GGA-PBEsol gives InGa3Al2P6 (indium gallium aluminum phosphide) [C222] a mean electron effective mass of 0.36 electron masses.
GGA-PBEsol gives Li4OI2 [I4/mmm] a mean electron effective mass of 0.66 electron masses.
GGA-PBEsol predicts that K2AlGaS4 [C2] has a mean electron effective mass of 0.34 electron masses.
GGA-PBEsol gives Pt4SnSi3S4 [P1] a mean electron effective mass of 0.27 electron masses.
r²SCAN predicts that strontium carbonate [R3m] has a mean electron effective mass of 0.86 electron masses.
PBEsol+D3(BJ) predicts that LiCaTeI [R3m] (remark: doubtful) has a mean electron effective mass of 0.79 electron masses.
mTASK predicts that Lu2GeMoO8 [I-4] has a mean electron effective mass of 3.26 electron masses.
vdW-DF3-opt1 gives AgGaSnO4 (silver gallium tin oxide) [I-4] a mean electron effective mass of 0.26 electron masses.
rev-vdW-DF2 predicts that BaIn2Se4 [I422] has a mean electron effective mass of 0.22 electron masses.
GGA-PBEsol predicts that Cs2SI2Cl2Br2 [Fmmm] (remark: doubtful) has a mean electron effective mass of 0.14 electron masses.
GGA-PBEsol gives Hg2SnSiP4 [I-4] a mean electron effective mass of 0.04 electron masses.
GGA-PBEsol gives HgZn3S3Se [P3m1] a mean electron effective mass of 0.10 electron masses.
r²SCAN gives LiIrSe2 (lithium iridium selenide) [P-3m1] (remark: doubtful) a mean electron effective mass of 0.35 electron masses.
GGA-PBEsol predicts that Ba2WMoO8 (barium tungsten molybdenum oxide) [I-4] has a mean electron effective mass of 1.88 electron masses.
optB88-vdW predicts that InGaAl2Sb2As2 [Cm] (remark: doubtful: the gap is so narrow that the bands may be inverted) has a mean electron effective mass of 0.04 electron masses.
HSE gives RaSrMgMoO6 [F-43m] a mean electron effective mass of 1.05 electron masses.
HSE gives PtMnS4 [P2/m] (remark: not the ground state; doubtful: the gap is so narrow that the bands may be inverted) a mean electron effective mass of 0.35 electron masses.
HISS+SOC gives LiGaSeS [I2_12_12_1] a mean electron effective mass of 0.30 electron masses.
TASK predicts that Ac4N2Te3 [C2/m] has a mean electron effective mass of 0.49 electron masses.
GGA-PBEsol predicts that Pb5SSe3Te [R3m] (remark: doubtful: the gap is so narrow that the bands may be inverted) has a mean electron effective mass of 0.11 electron masses.
r²SCAN predicts that Mg2Ge2P3Bi [C2] has a mean electron effective mass of 0.19 electron masses.
LMBJ predicts that YAlWS6 [P312] has a mean electron effective mass of 0.38 electron masses.
r²SCAN gives KLiTe (potassium lithium telluride) [P-6m2] a mean electron effective mass of 0.29 electron masses.
HSE predicts that Fr2ZnH4 [I4/mmm] has a mean electron effective mass of 0.32 electron masses.